Calculated properties

Q: What does r2SCAN+D3(BJ)-ATM give for C1 Ge1 Si1 (Cm)?
A: The DOS within ~0.4 eV of E$_{F}$ is 0.097 states/eV per atom.

Q: What does SG4 give for Ca1 Cd1 Rb4 Sn2 (C2/m)?
A: The DOS within ~0.4 eV of E$_{F}$ is 0.437 states/eV per atom and the formation energy referenced to the Cmcm phases of Rb$_{2}$CdSn and Rb$_{2}$CaSn is -20.77 meV per atom.

Q: What does MS1 give for $\mathrm{Vac_{Hf}}^{0}$ (site 2 of 5) in C3 Hf8 N3 (P$\bar{1}$) (28-atom host supercell)?
A: The DOS within ~0.4 eV of E$_{F}$ is 0.358 states/eV per atom.

Q: What does r2SCAN-L give for Ga4 Mg1 Sc8 Zn3 (Pm$\bar{3}$m)?
A: The DOS within ~0.4 eV of E$_{F}$ is 0.644 states/eV per atom.